First-principles data

orthorhombic LiCuMnCl4 (Imma, #74) / r²SCAN+U / effective mass of electrons: 1.20 m₀
monoclinic Cs2Na2P2Se6 (C2/m, #12) / r²SCAN+rVV10 / effective mass of electrons: 0.53 m₀
orthorhombic CdZr2TeO8 (Cmmm, #65) / r²SCAN / effective mass of electrons: 0.70 m₀
monoclinic La(OH)2I (P21/m, #11) / r²SCAN / effective mass of electrons: 2.50 m₀
rhombohedral La2O3 (lanthana) (R-3c, #167) / r²SCAN / effective mass of electrons: 0.66 m₀
trigonal Mg2NiI6 (P-31m, #162) / r²SCAN+U+rVV10 / effective mass of electrons: 11.00 m₀
NaAgCaBr4 (Imma) / r²SCAN+rVV10 / effective mass of electrons: 0.34 m₀
monoclinic C4H8N3O3P (P21, #4) / r²SCAN+rVV10 / effective mass of electrons: 1.80 m₀
monoclinic AgGa2Te3I (Cm, #8) / r²SCAN+rVV10 / effective mass of electrons: 0.37 m₀
HgPdF4 (P21/c) / r²SCAN / effective mass of electrons: 0.55 m₀
monoclinic Rb3K2InBr6 (C2/m, #12) / r²SCAN+rVV10 / effective mass of electrons: 0.73 m₀
monoclinic Ba2AlAmO5 (P21, #4) / r²SCAN / effective mass of electrons: 32.00 m₀
monoclinic InIrCl6 (C2, #5) / r²SCAN+rVV10 / effective mass of electrons: 2.60 m₀
trigonal Ca2PbCl6 (P-31m, #162) / r²SCAN+rVV10 / effective mass of electrons: 1.60 m₀
orthorhombic Y2HfS5 (Pnma, #62) / r²SCAN / effective mass of electrons: 0.74 m₀
triclinic ZnVO3 (P-1, #2) / r²SCAN+U / effective mass of electrons: 8.50 m₀
orthorhombic LaCrO3 (lanthanum chromite) (Imma, #74) / r²SCAN+U / effective mass of electrons: 1.00 m₀
orthorhombic BaMn2Se3 (Cmcm, #63) / r²SCAN+rVV10 / effective mass of electrons: 0.82 m₀
triclinic C10H11N3OS (P-1, #2) / r²SCAN+rVV10 / effective mass of electrons: 6.30 m₀
rhombohedral K3Na3SnBr8 (R-3m, #166) / r²SCAN+rVV10 / effective mass of electrons: 0.77 m₀
Sr3SnS4 (Pmmm) / r²SCAN+rVV10 / effective mass of electrons: 0.23 m₀
Cs2OsBr2F4 (Fmmm) / r²SCAN+rVV10 / effective mass of electrons: 11.00 m₀
Cr2VMoO6 (R3) / r²SCAN+U / effective mass of electrons: 8.40 m₀
orthorhombic SnF4 (tin(IV) fluoride) (Ccce, #68) / r²SCAN+rVV10 / effective mass of electrons: 0.54 m₀